Computed values

CaCu5-type Co₅Y was studied in vdW-DF-C09, where its near-Fermi-level density of states (DOS, window half-width ≈ 0.2 eV) equals 1.652 states/eV per atom, its spin polarization near the Fermi level equals -69.33 % and its largest on-site spin moment equals 1.373 Bohr magnetons. Experimentally, it has an ordered moment of 1.74 μB (CaCu5 type, for Co, neutron diffraction).